Computed values

Formula  System  Theory  Remark  Result
otherwise H-saturated Si(110)  reaction SiH2Cl2(g) → SiH2Cl* + Cl* (dissociative adsorption; SiH2Cl goes to the Ge atom and Cl to the Si atom) at two bonded surface atoms (bare Si and bare Ge), 1.25 nm² cell  r2SCAN+rVV10  not checked against measurements  E_ads before reaction (negative = bound) -0.37 eV; energy change on going from the separated reactants to the product -2.06 eV
β-Si3N4(0001) with respective NH2 and NH surface densities of 6.0 and 6.0 nm⁻²  reaction N-H* + SiH3(NiPr2) → N-SiH2(NiPr2)* + H2 (first ligand exchange), 1.50 nm² cell  HSE06-D3(BJ)//r2SCAN+rVV10 with a CCSD(T) cluster correction  not checked against measurements  adsorption energy E_ads of the reactant (negative = exothermic) -0.60 eV; energy of reaction ΔEr (reactants and products both separated) -1.07 eV; reaction energy ΔE from non-interacting reactants to adsorbed products, desorption not included -1.15 eV; energy of desorption of the volatile reaction product 0.08 eV
(0001) face of ruthenium with 0.25 monolayer of atomic oxygen in a (2×2) superstructure on threefold hcp sites  reaction Ru(dmbd)(CO)3 → Ru(dmbd)(CO)2* + CO* (dissociative adsorption; dmbd = 2,3-dimethylbutadiene), 1.01 nm² cell  rev-vdW-DF2//r2SCAN+rVV10  not checked against measurements  E_ads before reaction (negative = bound) -3.09 eV; energy change on going from the separated reactants to the product -3.04 eV; reaction energy for the lowest-energy site found, from separated reactants to product -3.42 eV
hydroxylated (101) surface of α-cristobalite SiO2, 4.9 OH nm⁻², all single silanols  reaction O-SiMe3* + BCl3 → O-BCl2* + SiMe3Cl (inhibitor's displacement; following O-H* + SiMe3(NMe2) → O-SiMe3* + HNMe2; the grafted Si is bonded to one O of the surface), 1.63 nm² cell  RPBE//r2SCAN+rVV10  not checked against measurements  E_ads before reaction (negative = bound) 0.36 eV; E_rxn (separated products vs. separated reactants) -0.42 eV; product-complex energy relative to the separated reactants (products adsorbed, not yet desorbed) -0.14 eV; desorption energy of the volatile product -0.28 eV
amorphous AlF3  ligand transfer F* + Hhfac → hfac* + HF, which hands hfac to a top Al atom (originally bonded to 5 F), 1.39 nm² cell  r2SCAN+rVV10  not checked against measurements; one site of one small amorphous model  E_ads before reaction (negative = bound) -1.80 eV; final-state energy before desorption, relative to the separated reactants -0.19 eV; net reaction energy including product desorption, relative to the separated reactants, for the lowest-energy surface form found -0.40 eV
hydroxylated β-Ga2O3(010) with 5.8 terminal and 5.8 bridging OH/nm²  reaction O-GaMe2* + N2O → O-GaMe(OMe)* + N2 (oxidant's insertion; following O-H* + GaMe3 → O-GaMe2* + CH4; the grafted Ga is bonded to one O and one OH of the surface), 1.37 nm² cell  rev-vdW-DF2//r2SCAN+rVV10  not checked against measurements  E_ads before reaction (negative = bound) -0.29 eV; E_rxn (separated products vs. separated reactants) -2.73 eV; energy of the separated products relative to the separated reactants, at the best site found -3.13 eV; product-complex energy relative to the separated reactants (products adsorbed, not yet desorbed) -2.84 eV; desorption energy of the volatile product 0.11 eV
HfF4(100) with one added HfF4 unit  ligand transfer F* + TiCl4 → Cl* + TiFCl3, which hands Cl to the added Hf atom (originally bonded to 6 F), 1.52 nm² cell  HSE06-D3(BJ)//r2SCAN+rVV10  not checked against measurements  E_ads before reaction (negative = bound) -1.04 eV; reaction energy at infinite separation of both reactants and products 0.03 eV; final-state energy before desorption, relative to the separated reactants -1.05 eV; energy to desorb the gaseous product 1.09 eV
Ge(100)-(2×1) with H-Ge-Ge-H surface dimers  reaction Ge-H* + BCl3 → Ge-BCl2* + HCl (ligand exchange on a hydrogen-ended surface), 1.28 nm² cell  r2SCAN+rVV10  not checked against measurements  E_ads before reaction (negative = bound) -0.29 eV; E_rxn (separated products vs. separated reactants) 0.51 eV; product-complex energy relative to the separated reactants (products adsorbed, not yet desorbed) 0.30 eV; desorption energy of the volatile product 0.21 eV
pristine monoclinic ZrO2(-111)  etch step SF6(g) → F (on 1 Zr) + F (on 2 Zr) + SF4 (on 1 Zr), where the SF4 is held only through its F, with no bond from its S to the surface (SF6 breaking its S-F bond), 1.33 nm² cell  RPBE//r2SCAN+rVV10  not checked against measurements  E_ads before reaction (negative = bound) 0.30 eV
otherwise H-terminated 4H-SiC(000-1) with bilayer steps  reaction SiCl2(g) → SiCl2* (addition to dangling bonds; the Si atom bridges the two sites) at an atom of a step's edge and a top atom bonded to it (bare Si and bare C), 2.62 nm² cell  r2SCAN+rVV10  not checked against measurements; one of the step's bonds has already formed  E_ads before reaction (negative = bound) -1.82 eV
otherwise H-covered Si(001)-2×1  reaction Ge2H6(g) → GeH3* + GeH3* (dissociative adsorption) at neighbouring atoms of two dimers in one row (bare Si and bare Si), 2.36 nm² cell  RPBE//r2SCAN+rVV10  not checked against measurements  E_ads before reaction (negative = bound) 0.33 eV; energy change on going from the separated reactants to the product -2.05 eV
H-covered GaN(0001) surface  reaction GaCl3(g) + H* → GaCl2* + HCl(g) (exchange with a surface group; the molecule's Cl atom bonds to the surface group's H atom, and the rest of the molecule stays on the surface) at a surface Ga atom, H on three top atoms in four, 1.05 nm² cell  r2SCAN+rVV10  not checked against measurements  E_ads before reaction (negative = bound) -1.68 eV; E_rxn (separated products vs. separated reactants) -0.95 eV; product-complex energy relative to the separated reactants (products adsorbed, not yet desorbed) -1.23 eV; desorption energy of the volatile product 0.28 eV
otherwise pristine GaAs(001)-(2×4)β2  reaction PH3(g) + CH3* → PH2* + CH4(g) (exchange with a surface group; the molecule's H atom bonds to the surface group's C atom, and the rest of the molecule stays on the surface) at a surface Ga atom at the trench's edge, a neighbouring As bears H, 2.55 nm² cell  HSE06-D3(BJ)//r2SCAN+rVV10  not checked against measurements  E_ads before reaction (negative = bound) -0.95 eV; E_rxn (separated products vs. separated reactants) -0.15 eV; product-complex energy relative to the separated reactants (products adsorbed, not yet desorbed) -0.46 eV; desorption energy of the volatile product 0.31 eV
clean anatase TiO2(101)  etch step CF4(g) → CF3 (on 1 O) + F (on 1 Ti) (CF4 breaking its C-F bond), 1.16 nm² cell  r2SCAN+rVV10  not checked against measurements  E_ads before reaction (negative = bound) -0.32 eV; energy change from the separated reactants to the product -1.37 eV
NiCl2 (10-14)  ligand transfer Cl* + Si(CH3)3(NMe2) → NMe2* + SiCl(CH3)3, which hands NMe2 to a top Ni atom (originally bonded to 5 Cl), 1.44 nm² cell  RPBE//r2SCAN+rVV10  not checked against measurements  E_ads before reaction (negative = bound) 0.25 eV; reaction energy at infinite separation of both reactants and products 0.07 eV